Computed values

r²SCAN predicts that ScNiRu (No. 74) has an ε″ (interband, 3 eV) of 15 and an ε″ (interband, 5 eV) of 8.4.
r²SCAN gives Ca3PdAl3Ge2 (No. 189) an ε″ (interband, 0.5 eV) of 8.4, an ε″ (interband, 0.75 eV) of 9.2, an ε″ (interband, 1 eV) of 17, an ε″ (interband, 1.25 eV) of 32, an ε″ (interband, 1.5 eV) of 25 and an ε″ (interband, 2 eV) of 20.
r²SCAN predicts that Rh2TaGe (No. 63) has an ε″ (interband, 3 eV) of 23 and an ε″ (interband, 5 eV) of 13.
r²SCAN predicts that SrIrZn3 (No. 12) has an ε″ (interband, 0.5 eV) of 58, an ε″ (interband, 0.75 eV) of 37, an ε″ (interband, 1 eV) of 26, an ε″ (interband, 1.25 eV) of 18, an ε″ (interband, 1.5 eV) of 15 and an ε″ (interband, 2 eV) of 15.